Simulation summary

- TiWN2 (Pmm2): DFT (PBEsol) formation energy -1.25 eV per atom
- Al₆CuPt₂ (P-3m1, trigonal): DFT (PBEsol) formation energy -0.64 eV per atom
- Sn₂CoAuPd (P3m1, trigonal): BLYP formation energy -0.03 eV per atom
- ZnAg₂GeS₂Se₂ (Fmm2, orthorhombic): DFT (PBEsol) formation energy -0.31 eV per atom